Computed values

Task: estimate the HSE03 result for HfWV2O8 [P2].
Answer: magnetic moment per atom 0.33 μB per atom

Q: What does PBE give for Ir2NbMoO8 [Pm] (remark: doubtful)?
A: The magnetic moment per atom is 0.11 μB per atom.

Task: estimate the HSE03 result for a free-standing 2D crystal of HfVSe₂Te₂.
Answer: magnetic moment per atom 0.28 μB per atom

Q: What does PBE give for La₂TiMnS₆ [Fm3̄m]?
A: The magnetic moment per atom is 0.27 μB per atom.

Q: What does r2SCAN give for FeCo2Si [Fm-3m]?
A: The magnetic moment per atom is 1.49 μB per atom.
When FeCo2Si (Fm-3m) is measured, the saturation moment per atom is 1.5 μB (L2_1 Heusler).

Q: What does PBEsol give for CrMnNi₂As₂ [P6̄2m] (under biaxial strain of +1.5% in the (0001) plane)?
A: The magnetic moment per atom is 0.98 μB per atom.

Q: What does r2SCAN give for Li₄VO₄F [Cc]?
A: The magnetic moment per atom is 0.00 μB per atom.

Q: What does r2SCAN give for VAlO₃ [R3c] (FM)?
A: The magnetic moment per atom is 0.40 μB per atom.